trigonal CaBe2CS [P3m1], ε_biax = +3.6% in the (0001) plane, all other strains zero | SevenNet-l3i5 (machine-learned potential) (remark: without LO-TO splitting) | top zone-centre optical mode 818 cm^-1
Rb6Cl5Br [Cmmm], on the lattice of Cs6Cl5Br | GGA-PBEsol | average nearest-neighbor distance 3.521 Å | average Rb-site bond length (first coordination sphere) 3.734 Å
hexagonal Zr5CuPb3 [P6_3/mcm], +0.5% biaxial strain parallel to (0001) | MACE-MPA-0 (machine-learned potential) | mean atomic volume 22.4 Å3/atom
Ga2AlN3 [Imm2] | PW91 | electron effective mass m* 0.22 mₑ
monoclinic Ga3PAs2 [Cm] | GGA-PBE | lattice constant a 14.87 Å | b-axis lattice constant 3.994 Å | c 9.545 Å | density 4.751 g/cc | average nearest-neighbor distance 2.428 Å | angle between the a and c axes of the conventional cell 105.9 degrees
V2O5, two-dimensional crystal | GGA-PBE | ionization energy 8.80 eV
tetragonal IrMn [P4/mmm], -2.4% biaxial strain parallel to (001) | LDA | magnetic moment 0.00 Bohr magnetons per atom
stannite Cu2ZnGeS4 | GGA-PBEsol | mean atomic volume 18.2 Å3/atom
trigonal Fe3CoMn2 [P3m1] | PET-OMat-S (machine-learned potential) | K0 167 GPa
orthorhombic ordered Cd0.25Zn0.75Se [Pmm2], ε_biax = +3.6% in the (100) plane, all other strains zero | SevenNet-0 (machine-learned potential) | E(ε) − E(0) 23.22 meV/atom | average in-plane stress (tensile positive) 3.818 GPa
hexagonal Au2Sn [P6_3/mmc] | GGA-PBE | formation enthalpy -0.03 eV per atom
wurtzite AlP [P63mc], at 0.5 GPa | r²SCAN+D3(BJ) | lowest Γ-point phonon frequency excluding acoustic modes (imaginary reported as negative) 109.2 cm^-1 | average ε∞ 7.370; vs measured: AlP (sphalerite, F-43m) at ambient pressure: electronic permittivity 7.5 (derived from refractive index measurements)
fcc In | SCAN | calculated energy gap 0.00 eV; vs measured: In (I4/mmm): band gap 0 eV (a metal, no gap)
tetragonal TaRuCoAl [P4mm], 4 GPa | MACE-MPA-0 (machine-learned potential) | lowest Γ-point phonon frequency excluding acoustic modes (imaginary reported as negative) 137.7 cm^-1
rhombohedral IrCoSi4 [R-3m], 2 GPa | GGA-PBEsol | density of electronic states g(E) within roughly 0.2 eV on either side of the Fermi level 0.330 states/eV per atom
cubic LaAlO3 [Pm-3m] | r²SCAN+D3(BJ) | calculated energy gap 4.03 eV; vs measured: LaAlO3 (amorphous): band gap 5.6 eV